{"formula": "BiMnNbO5", "sg": "P1, No. 1", "case": "Sb-for-Bi substitution, 1 in 4", "xc": "HSE", "lattice parameter a [Å]": 5.439, "b [Å]": 7.122, "unit-cell edge length c [Å]": 7.268, "average distance from the impurity site to the 5 nearest atoms [Å]": 2.190, "volume change per atom [%]": -0.668}
{"formula": "AgW4", "sg": "I4/m, No. 87", "case": "Cd-for-Ag substitution, 1 in 5", "xc": "r²SCAN", "lattice parameter a [Å]": 7.140, "unit-cell edge length c [Å]": 3.189, "average distance from the impurity site to the 14 nearest atoms [Å]": 2.974, "volume change per atom [%]": 0.514}
{"formula": "Cr2InS4", "sg": "I41/amd", "case": "Mo substituting for Cr, 1 in 8", "xc": "GGA-PBEsol", "lattice parameter a [Å]": 7.214, "unit-cell edge length c [Å]": 10.20, "average distance from the impurity site to the 6 nearest atoms [Å]": 2.438, "volume change per atom [%]": -0.321}
{"formula": "AlGa2Li3O6", "sg": "Cm, No. 8", "xc": "HSE", "lattice parameter a [Å]": 5.321, "b [Å]": 9.216, "unit-cell edge length c [Å]": 5.465, "density [g/cc]": 3.711, "average nearest-neighbour interatomic distance [Å]": 1.791, "angle between the a and c axes of the conventional cell [°]": 108.9}
{"formula": "rock-salt SeSn", "case": "Co-for-Sn substitution, 12.5% Co", "xc": "GGA-PBEsol", "lattice parameter a [Å]": 5.844, "average distance from the impurity site to the 6 nearest atoms [Å]": 2.713, "volume change per atom [%]": -5.020}
{"formula": "AlAs2Ga3Sb2", "sg": "Cm, No. 8", "xc": "r²SCAN", "lattice parameter a [Å]": 13.89, "b [Å]": 4.191, "unit-cell edge length c [Å]": 7.245, "density [g/cc]": 5.035, "average nearest-neighbour interatomic distance [Å]": 2.511, "angle between the a and c axes of the conventional cell [°]": 100.1}
{"formula": "LuO4V", "sg": "Cmcm, No. 63", "xc": "r²SCAN", "lattice parameter a [Å]": 5.764, "b [Å]": 8.595, "unit-cell edge length c [Å]": 6.924}
{"formula": "Au2Ga2Y", "sg": "Cmme, No. 67", "case": "Zn-for-Ga substitution (4-fold site), 1 in 12", "xc": "r²SCAN", "lattice parameter a [Å]": 6.091, "b [Å]": 6.088, "unit-cell edge length c [Å]": 10.55, "average distance from the impurity site to the 4 nearest atoms [Å]": 2.580, "volume change per atom [%]": -0.114}
{"formula": "scheelite-type CaMoO4", "sg": "I41/a", "case": "Cr substituting for Ca, 1 in 4", "xc": "HSE", "lattice parameter a [Å]": 5.192, "unit-cell edge length c [Å]": 11.53, "average distance from the impurity site to the 8 nearest atoms [Å]": 2.471, "volume change per atom [%]": -1.414}
{"formula": "AuCNi3", "sg": "Pm-3m, No. 221", "xc": "GGA-PBEsol", "lattice parameter a [Å]": 3.789}
{"formula": "L12 MnNi3", "sg": "Pm-3m", "case": "Ir substituting for Ni, 1 in 24", "xc": "r²SCAN", "lattice parameter a [Å]": 3.562, "average distance from the impurity site to the 12 nearest atoms [Å]": 2.551, "volume change per atom [%]": 1.191}
{"formula": "L12 FePd3", "sg": "Pm-3m, No. 221", "case": "Zr-for-Pd substitution, 1 in 24", "xc": "GGA-PBEsol", "lattice parameter a [Å]": 3.841, "average distance from the impurity site to the 12 nearest atoms [Å]": 2.748, "volume change per atom [%]": 1.168}
{"formula": "beta-HgS", "sg": "F-43m", "case": "Te substituting for Hg, 1 in 16", "xc": "r²SCAN", "lattice parameter a [Å]": 5.959, "average distance from the impurity site to the 4 nearest atoms [Å]": 2.836, "volume change per atom [%]": 1.498}
{"formula": "BO3Sb", "case": "Ti-for-Sb substitution in a sheet, 1 in 6", "xc": "HSE", "lattice parameter a [Å]": 4.699, "b [Å]": 4.849, "thickness between the outermost atoms [Å]": 4.039, "average distance from the impurity site to the 3 nearest atoms [Å]": 1.879, "relative variation of the area per atom [%]": -1.033}
{"formula": "Bi4Ca2Ga", "sg": "I4/mmm, No. 139", "xc": "r²SCAN", "lattice parameter a [Å]": 6.716, "unit-cell edge length c [Å]": 9.647}
{"formula": "3C-GaP", "case": "Ca-for-Ga substitution, 1 in 16", "xc": "r²SCAN", "lattice parameter a [Å]": 5.507, "average distance from the impurity site to the 4 nearest atoms [Å]": 2.686, "volume change per atom [%]": 3.119}